First-principles data

Compound & Case & Method & Remark & Result \\
\hline
monoclinic gallium oxide & complex formed by a substitutional germanium impurity at the gallium site and a native oxygen interstitial (Ge_Ga–O_i), lowest-energy configuration for each charge state & r2SCAN & not checked against measurements & lowest principal value of the elastic dipole (positive if it expands the crystal) (charge -1, Fermi level at the valence band top) 7.5 eV; middle principal value of the elastic dipole (positive if it expands the crystal) (charge -1, Fermi level at the valence band top) 15.1 eV; highest principal value of the elastic dipole (positive if it expands the crystal) (charge -1, Fermi level at the valence band top) 15.9 eV \\
gas-phase dissociative ionization e⁻ + B(NMe2) → B + NMe2⁺ + 2 e⁻ & - & B2GP-PLYP-D3(BJ)//ωB97X-D3(BJ) & not checked against measurements; a ground state's spin is unsure; the ion is taken intact, though it has a lower isomer & thermochemical threshold energy at 0 K 13.95 eV \\
a free-standing (100) film of 6 cation layers cut from polar orthorhombic (Pca21) Hf0.5Zr0.5O2 & polar axis c, Hf and Zr in alternate planes, 1×2 cell, bare, doped with 2 Y for Hf and 1 O vacancy per 51 Å² cell, dopants in the second cation layer at the face with the lower vacuum level before doping & r²SCAN+rVV10 & not checked against measurements; the doped film is only metastable; the k-mesh can miss a band edge & ionisation energy (face with the higher vacuum level before doping) 7.59 eV; ionisation energy (face with the lower vacuum level before doping) 7.00 eV; electron affinity (face with the higher vacuum level before doping) 3.94 eV; electron affinity (face with the lower vacuum level before doping) 3.36 eV; calculated band gap (counting any surface states) 3.64 eV \\
F-terminated amorphous HfO2 (6.7 F nm⁻²) & reaction MoF6 → MoF5* + F* (with one of the surface's O pulled off it and onto the Mo in the product's settled form), simulation cell cross-section 1.19 nm² & r²SCAN+rVV10 & one patch of a glass that a learned potential made; the slab has a lower form & Mo-O distance at the transition state (a bond that the reaction forms) 1.74 Å; F-Hf distance at the transition state (a bond that the reaction forms) 2.00 Å; Mo-F distance at the transition state (a bond that the reaction breaks) 2.57 Å; lower bound on the transition state's imaginary frequency 130 cm-1; zero-point correction to the transition-state energy (relative to the separated reactants) 0.03 eV \\
WCl5 on clean Si(100)-p(2×2) with buckled dimers & coverage 0.85 per nm², reacted: split into WCl3 (on Si) and 2 × Cl (on Si), 2 W-Cl bonds opened & RPBE-D3//r²SCAN+rVV10 & the same calculation in r2SCAN+rVV10 missed its lab check; other products may be lower & reactive adsorption energy from the gas (negative if exothermic) -3.86 eV \\
gaseous Ni(CO)3(SMe2) & name: tricarbonyl(dimethyl sulfide)nickel & ωB97M-V//ωB97X-D3(BJ) & - & C 2p share of the extra electron's orbital in the fragmented anion 64 %; O 2p share of the extra electron's orbital in the fragmented anion 23 %; share of the extra electron's orbital in the fragmented anion that lies outside the free atoms' occupied shells 13 %; root-mean-square radius of the extra electron's orbital in the fragmented anion 2.3 Å \\
an N dangling bond (backed by two Ga and one Al) near the interface of Si3N4 on the polar faces of Al0.25Ga0.75N & 0.8 Å into the Al0.25Ga0.75N from interface 2, the N face, (000-1), of Al0.25Ga0.75N against Si3N4, total charge 0, reaction: N• + H2 → N-H + H & LC-ωPBE & one path at one site in one model; the released atom ends up bonded, not free; not checked against measurements & energy of the initial state relative to the neutral dangling bond alone and H2 in the gas 0.15 eV; energy of the final state relative to the neutral dangling bond alone and H2 in the gas -0.23 eV; reaction energy from separated reactants to separated products -0.43 eV \\
bimolecular gas-phase addition step H2O + MoOCl3 → Mo(OH)2Cl3 & - & PW6B95-D3(BJ)//ωB97X-D3(BJ) & not checked against measurements & activation enthalpy at 298 K (from separated reactants, doublet path) 75.0 kJ/mol \\
adsorbate-free Cu(111) & intact adsorbed H2S, at a coverage of 1.14/nm² & r²SCAN on r²SCAN+rVV10 geometries & - & work function with the adsorbate 4.16 eV \\
amorphous indium zinc oxide with an atomic In:Zn ratio of 1:1 & Zn atom (with a share of the trapped electrons; neighbours O at 2.01, 2.03 and 2.04 Å; nearest metal Zn at 2.71 Å; 4.76 Å from the defect) at interstitial H (charge -1; as a hydroxyl; nearest metals In at 2.6 Å, In at 2.7 Å, In at 2.7 Å, Zn at 2.9 Å and Zn at 3.1 Å) & HSE06 ΔSCF on r²SCAN geometries & not checked against measurements; a learned potential made the glass; metals trap two of the electrons, and in HSE06 such forms are almost never as stable as charge +1; includes a lasting rearrangement of the glass; without the cell's charged background, about 0.2 eV higher per unit of positive charge & core-level Zn 2p binding-energy shift (relative to its element's mean in the defect-free film) 0.19 eV \\
polar orthorhombic (Pca21) ZrO2 with In on 6.25% of the cation sites and compensating vacancies on 1.56% of the O sites & (001) film at 0% biaxial strain, one quasi-random Zr30In2O63 cell & r²SCAN+rVV10 & not checked against measurements & lattice constant a 5.269 Å; lattice constant b 5.069 Å; lattice constant c 5.100 Å \\
oxygen vacancy near the a-Al2O3/a-InGa3Zn2O8 interface & 5.1 Å into the amorphous Al2O3 from interface 2, total charge +1, reaction: H in the O vacancy → the vacancy + H on a nearby anion & HSE06 & one path at one site in one model; not checked against measurements & forward barrier 1.90 eV \\
dissociation of adsorbed AlH(N(CH3)2) into adsorbed AlH and adsorbed N(CH3)2 on Al/Sc-terminated Al3Sc(111) & - & r²SCAN+rVV10//rev-vdW-DF2 & this method puts whole depositions too far uphill & reaction energy (each species adsorbed separately) 0.30 eV \\
loss of a C atom from CHCC(C)CHCHC* to the Ir(211) surface, leaving CHCCCHCHC* + C* & - & r²SCAN+rVV10//rev-vdW-DF2 & the same calculation in rev-vdW-DF2 missed its lab check; a much lower path may exist & activation barrier from the adsorbed reactant 1.65 eV \\
a free-standing (101) film of 3 cation layers cut from monoclinic (P21/c) ZrO2 & bare & r²SCAN+rVV10 & not checked against measurements; it may have no barrier to the lower form; only metastable & mean bond length of O bound to 1 cation (at the surface) 1.79 Å; mean Bader charge of O bound to 1 cation (at the surface) -1.15 e; mean bond length of O bound to 2 cations (at the surface) 1.98 Å; mean Bader charge of O bound to 2 cations (at the surface) -1.25 e; mean bond length of O bound to 3 cations (at the surface) 2.13 Å; mean Bader charge of O bound to 3 cations (at the surface) -1.31 e \\
the reaction CoCp(CO)2(g) + 2 SiH4(g) → CoSi2(s) + CpH(g) + 2 CO(g) + 7/2 H2(g) & - & RPBE//rev-vdW-DF2 & this method missed its lab check, putting depositions too far uphill & electronic reaction energy 0.23 eV; reaction free energy with each gas at 1 bar (200 °C) -1.94 eV; reaction free energy with each gas at 1 bar (300 °C) -2.35 eV; reaction free energy with each gas at 1 bar (400 °C) -2.77 eV \\